First-principles data

## unsupported (100) nanosheet comprising 6 cationic layers of orthorhombic Pca21-Hf₀.₅Zr₀.₅O₂, polar axis c, Hf and Zr in alternate planes, 1×2 cell, bare, doped with 2 N for O and 1 O vacancy per 51 Å² cell, dopants in the outermost cation layer at the face with the lower vacuum level before doping
r2SCAN+rVV10 results
remark: not checked against measurements; the doped film is only metastable
average bond-vector distortion on doping, cation layer 1 counted from the higher-vacuum-level face of the undoped film: 0.12 angstrom
average bond-vector distortion on doping, cation layer 2 counted from the higher-vacuum-level face of the undoped film: 0.15 angstrom
average bond-vector distortion on doping, cation layer 3 counted from the higher-vacuum-level face of the undoped film: 0.19 angstrom
average bond-vector distortion on doping, cation layer 4 counted from the higher-vacuum-level face of the undoped film: 0.26 angstrom
average bond-vector distortion on doping, cation layer 5 counted from the higher-vacuum-level face of the undoped film: 0.39 angstrom
average bond-vector distortion on doping, cation layer 6 counted from the higher-vacuum-level face of the undoped film: 0.68 angstrom

## a free-standing (0001) film of 7 cation layers cut from wurtzite (P63mc) ZnO, 2×2 cell, with 2 × (OH⁻ added on the positive face and H⁺ added on the negative face), doped with 1 Mg for Zn per 36 Å² cell, dopants in the outermost cation layer at the polarization's positive face
r2SCAN+rVV10 results
remark: not checked against measurements
mean bond-vector displacement upon doping in cation plane 1, counted from the positive polarization face: 0.06 angstrom
mean bond-vector displacement upon doping in cation plane 2, counted from the positive polarization face: 0.01 angstrom
mean bond-vector displacement upon doping in cation plane 3, counted from the positive polarization face: 0.00 angstrom
mean bond-vector displacement upon doping in cation plane 4, counted from the positive polarization face: 0.00 angstrom
mean bond-vector displacement upon doping in cation plane 5, counted from the positive polarization face: 0.00 angstrom
mean bond-vector displacement upon doping in cation plane 6, counted from the positive polarization face: 0.00 angstrom

## unsupported 6-cation-layer Hf₀.₅Zr₀.₅O₂ (001) slab cleaved from the monoclinic P21/c phase, Hf and Zr in alternate planes, 2×1 cell, bare, doped with 1 Ta for Hf and 1 N for O per 53 Å² cell, dopants in the outermost cation layer at the face with the lower vacuum level before doping
r2SCAN+rVV10 results
remark: not checked against measurements
average bond-vector distortion on doping, cation layer 1 counted from the higher-vacuum-level face of the undoped film: 0.00 angstrom
average bond-vector distortion on doping, cation layer 2 counted from the higher-vacuum-level face of the undoped film: 0.00 angstrom
average bond-vector distortion on doping, cation layer 3 counted from the higher-vacuum-level face of the undoped film: 0.01 angstrom
average bond-vector distortion on doping, cation layer 4 counted from the higher-vacuum-level face of the undoped film: 0.02 angstrom
average bond-vector distortion on doping, cation layer 5 counted from the higher-vacuum-level face of the undoped film: 0.06 angstrom
average bond-vector distortion on doping, cation layer 6 counted from the higher-vacuum-level face of the undoped film: 0.10 angstrom

## unsupported 6-cation-layer HfO₂ (001) slab cleaved from the monoclinic P21/c phase, 2×1 cell with bare faces: 1 Y substituted for Hf, 1 H_i, 53 Å² cell, dopant layer = outermost cation layer
r2SCAN+rVV10 results
remark: not checked against measurements
mean bond-vector displacement upon doping in cation plane 1 from the face nearest the dopants: 0.24 angstrom
mean bond-vector displacement upon doping in cation plane 2 from the face nearest the dopants: 0.07 angstrom
mean bond-vector displacement upon doping in cation plane 3 from the face nearest the dopants: 0.03 angstrom
mean bond-vector displacement upon doping in cation plane 4 from the face nearest the dopants: 0.01 angstrom
mean bond-vector displacement upon doping in cation plane 5 from the face nearest the dopants: 0.01 angstrom
mean bond-vector displacement upon doping in cation plane 6 from the face nearest the dopants: 0.01 angstrom

## a free-standing (-111) film of 6 cation layers cut from monoclinic (P21/c) Hf0.5Zr0.5O2, Hf and Zr in alternate planes, with 2 H2O taken up on each face, doped with 2 Y for Hf and 1 O vacancy per 44 Å² cell, dopants in the outermost cation layer at the face with the higher vacuum level before doping
r2SCAN+rVV10 results
remark: not checked against measurements; sensitive to the arrangement of H
average bond-vector distortion on doping, cation layer 1 counted from the higher-vacuum-level face of the undoped film: 0.37 angstrom
average bond-vector distortion on doping, cation layer 2 counted from the higher-vacuum-level face of the undoped film: 0.08 angstrom
average bond-vector distortion on doping, cation layer 3 counted from the higher-vacuum-level face of the undoped film: 0.03 angstrom
average bond-vector distortion on doping, cation layer 4 counted from the higher-vacuum-level face of the undoped film: 0.01 angstrom
average bond-vector distortion on doping, cation layer 5 counted from the higher-vacuum-level face of the undoped film: 0.01 angstrom
average bond-vector distortion on doping, cation layer 6 counted from the higher-vacuum-level face of the undoped film: 0.00 angstrom

## T-phase (P42/nmc) ZrO₂ (101) film with 6 layers of metal ions and vacuum on both sides, (hkl) on the 3.6 × 3.6 × 5.2 Å cell, no adsorbates, 1 Si replacing Zr per 45 Å² in-plane cell, dopants in the first subsurface cation plane
r2SCAN+rVV10 results
remark: not checked against measurements
mean bond-vector displacement upon doping in cation plane 1 from the face nearest the dopants: 0.43 angstrom
mean bond-vector displacement upon doping in cation plane 2 from the face nearest the dopants: 0.34 angstrom
mean bond-vector displacement upon doping in cation plane 3 from the face nearest the dopants: 0.18 angstrom
mean bond-vector displacement upon doping in cation plane 4 from the face nearest the dopants: 0.07 angstrom
mean bond-vector displacement upon doping in cation plane 5 from the face nearest the dopants: 0.03 angstrom
mean bond-vector displacement upon doping in cation plane 6 from the face nearest the dopants: 0.03 angstrom